Computed values

[r²SCAN ΔSCF on r²SCAN+rVV10 geometries] OH-terminated α-cristobalite SiO2(101) bearing 4.9 single Si–OH groups per square nanometer, surface O atom (bonded to Si, and to Si of the adsorbate; 0.3 Å below the adsorbate-free surface's top heavy atom) beside the adsorbed product of the step O-H* + Si(nPr)Cl3 → O-Si(nPr)Cl2* + HCl, θ = 0.61 nm⁻² (remark: its lab check passed, but had no case like this; the product may have lower forms): O 1s BE (vs. E_vac of the adsorbate-free surface, one-point calibration to experiment) = 538.18 eV, ΔEB(O 1s) relative to the substrate line = 0.20 eV, initial-state term of ΔEB(O 1s) relative to the substrate line = 0.36 eV, core-hole screening contribution to the O 1s BE shift relative to the substrate signal = -0.16 eV
[HSE06 ΔSCF on r²SCAN+rVV10 geometries] hydroxylated (-111) face of monoclinic-phase HfO2 bearing 2.3 terminal and 2.3 bridging OH groups per square nanometer, surface O atom (bonded to 2 Hf, and to Hf of the adsorbate; 0.6 Å below the adsorbate-free surface's top heavy atom) beside the adsorbed product of the step O-HfBr3* + H2O → O-HfBr2(OH)* + HBr (earlier: HfBr4 binds at O-H and loses Br as HBr), θ = 0.76 nm⁻² (remark: its lab check passed, but had no case like this; the product may have lower forms): O 1s BE (vs. E_vac of the adsorbate-free surface, one-point calibration to experiment) = 535.32 eV, ΔEB(O 1s) relative to the substrate line = 0.12 eV